crystal, system, method, remark, result
COOH/Ru(10-15), -, RPBE//rev-vdW-DF2, the same calculation in rev-vdW-DF2 missed its lab check, E_f [H2O(g)/CH4(g)/H2(g) reference] 1.49 eV
AlH3Cl/Ir(111), -, optB88-vdW//rev-vdW-DF2, the same calculation in rev-vdW-DF2 missed its lab check; a bond is so stretched that an adsorbate may be little more than its pieces, "ΔEf (vs. Al(s), HCl(g), H2(g)) -4.84 eV"
interstitial Cl in amorphous In-Zn oxide (In:Zn = 2:1), "at a site where it rests at charge -1 as a chloride ion, with Cl bonded to Zn at 2.38 Å, Zn at 2.39 Å, In at 2.67 Å, Fermi level at the conduction band minimum, against ½Cl2", HISS, a learned potential made the glass; not checked against measurements; one site in one model; includes a lasting rearrangement of the glass, E_f (q = -1) -0.52 eV
interstitial O in amorphous In-Ga-Zn-O with an In:Ga:Zn atomic ratio of 1:4:1, "at a site where it rests at charge 0 as a peroxide ion, with O bonded to Ga at 1.85 Å, and O bonded to Ga at 1.87 Å, Ga at 2.26 Å, Fermi level at the conduction band minimum, against ½O2", r2SCAN, "a learned potential made the glass; not checked against measurements, and a related check on crystals missed; one site in one model; includes a lasting rearrangement of the glass", E_f (q = -2) -1.75 eV
CHC(ads) on O-precovered Mo(110) with an O areal density of 14.3 × 10^14 cm⁻², slab area 1.12 × 10⁻¹⁴ cm² per cell, r2SCAN+rVV10//rev-vdW-DF2, "the same calculation in rev-vdW-DF2 missed its lab check on clean surfaces; the surface itself rearranges; the layer rearranges into a higher form than its reference, and a lower one may exist; the search may have missed a lower arrangement of the layer", formation energy ΔEf with respect to gaseous CH4 and H2 5.85 eV; shift in adsorption energy vs. the clean surface (positive if weaker) 4.68 eV
interstitial Cl in amorphous In-Ga-Zn-O with an In:Ga:Zn atomic ratio of 1:3:2, "at a site where it rests at charge -1 as a chloride ion, with Cl bonded to Zn at 2.56 Å, In at 2.56 Å, Zn at 2.65 Å, Zn at 2.74 Å, Fermi level at the conduction band minimum, against ½Cl2", HSE06 (relaxed in HSE06), a learned potential made the glass; not checked against measurements; one site in one model, E_f (q = -1) -0.33 eV
one added water molecule (whole or as two hydroxyls) in amorphous InGaZnO4 of low density (4.75 g/cm³), "at a site beside a void where it rests at charge 0 as two hydroxyls, with O bonded to Zn at 2.08 Å, In at 2.22 Å, Zn at 2.23 Å, and O bonded to Zn at 2.01 Å, In at 2.36 Å, In at 2.37 Å, Fermi level at the conduction band minimum, against water vapour", HSE06, "a learned potential made the glass; not checked against measurements, and a related check on crystals missed; without dispersion; one site in one model", E_f (q = 0) -1.45 eV
PtCl adsorbed on Si-terminated PtSi(011) (axes b < a < c), -, r2SCAN+rVV10//rev-vdW-DF2, the same calculation in rev-vdW-DF2 missed its lab check, "ΔEf (vs. Pt(s), HCl(g), H2(g)) -0.82 eV"
"C2H5/MoSi2(10-11) (hexagonal phase, Si termination)", -, rev-vdW-DF2, this method missed its lab check, formation energy ΔEf with respect to gaseous CH4 and H2 0.60 eV
adsorbed CCHCHCHCHC on Si-terminated Mo3Si(110), -, rev-vdW-DF2, this method missed its lab check, formation energy ΔEf with respect to gaseous CH4 and H2 6.91 eV
Ga replacing Al near the interface of an amorphous Al2O3 layer on amorphous InGaZnO4, "1.8 Å into the amorphous Al2O3 from interface 1, at a site bonded to 4 O, Fermi level at the VBM of amorphous InGaZnO4, against α-Ga and fcc Al", r2SCAN, one site in one model; not checked against measurements, E_f (q = 0) 2.86 eV
oxygen vacancy (V_O) close to the interface between amorphous Al2O3 and amorphous SiO2, "3.1 Å from interface 1 in a-SiO2, coordinated by 2 Si, EF at the a-Al2O3 VBM, chemical potential referenced to O2 molecules", HSE06, one site in one model; not checked against measurements, E_f (q = 0) 5.21 eV
interstitial O in amorphous In-Ga oxide (In:Ga = 1:5), "at a site where it rests at charge 0 as a peroxide ion, with O bonded to Ga at 1.88 Å, Ga at 1.96 Å, and O bonded to Ga at 1.87 Å, Fermi level at the conduction band minimum, against ½O2", HISS, "a learned potential made the glass; not checked against measurements, and a related check on crystals missed; one site in one model", E_f (q = 0) 1.09 eV; E_f (q = -2) -2.00 eV
SiHCl/Rh(111), -, r2SCAN+rVV10//rev-vdW-DF2, the same calculation in rev-vdW-DF2 missed its lab check; the slab's lower magnetic state isn't used, E_f [SiH4(g)/HCl(g)/H2(g) reference] -2.94 eV
F on O's site in amorphous Ga2O3, "at an O site originally bonded to Ga at 1.82 Å, Ga at 1.84 Å, Ga at 1.89 Å, Fermi level at the conduction band minimum, against ½F2 and ½O2", HSE06 (relaxed in HSE06), a learned potential made the glass; not checked against measurements; one site in one model, E_f (q = +1) 0.72 eV
SiH3 adsorbed on W(110), -, rev-vdW-DF2, this method missed its lab check, formation energy ΔEf with respect to gaseous SiH4 and H2 -2.32 eV
SiClF adsorbed on Si-terminated tetragonal WSi2(112), -, optB88-vdW//rev-vdW-DF2, the same calculation in rev-vdW-DF2 missed its lab check, "energy of formation from HF(g), SiH4(g), HCl(g) and H2(g) -2.71 eV"
AlH2 adsorbed on Al-terminated Al3Ti(110), -, optB88-vdW//rev-vdW-DF2, the same calculation in rev-vdW-DF2 missed its lab check, formation energy relative to Al(s) and H2(g) -0.42 eV
adsorbed cyclo[C(CH2CH3)(Si)CHCHCHCH] on the Si-terminated CoSi2(111) surface, -, optB88-vdW//rev-vdW-DF2, the same calculation in rev-vdW-DF2 missed its lab check, E_f [CH4(g)/SiH4(g)/H2(g) reference] 6.15 eV
NH2 on the mixed aluminum/cobalt-terminated CoAl (110) surface, -, RPBE//rev-vdW-DF2, the same calculation in rev-vdW-DF2 missed its lab check, formation energy ΔEf with respect to gaseous NH3 and H2 -0.11 eV
"CH3CH2CH2 on CsCl-structured RuSi(110), mixed Ru/Si termination", -, optB88-vdW//rev-vdW-DF2, the same calculation in rev-vdW-DF2 missed its lab check, formation energy ΔEf with respect to gaseous CH4 and H2 1.72 eV
NbCp(CO)3 adsorbed on Si-terminated NbSi2(10-12), -, rev-vdW-DF2, this method missed its lab check; the surface itself rearranges, "ΔEf [Nb(s), CH4(g), H2O(g), H2(g) reference] 8.60 eV"
Ta(N(CH3)2)3N adsorbed on N-terminated ε-TaN(10-11), -, RPBE//rev-vdW-DF2, the same calculation in rev-vdW-DF2 missed its lab check, "ΔEf [Ta(s), CH4(g), NH3(g), H2(g) reference] 3.93 eV"
CHC on the Co/Si-terminated CoSi(100) surface at an initial Si adatom coverage of 15.4 nm⁻², slab area 1.17 × 10⁻¹⁴ cm² per cell, r2SCAN+rVV10//rev-vdW-DF2, the same calculation in rev-vdW-DF2 missed its lab check on clean surfaces; the surface itself rearranges; the slab's lower magnetic state isn't used, formation energy ΔEf with respect to gaseous CH4 and H2 2.96 eV; shift in adsorption energy vs. the clean surface (positive if weaker) -0.55 eV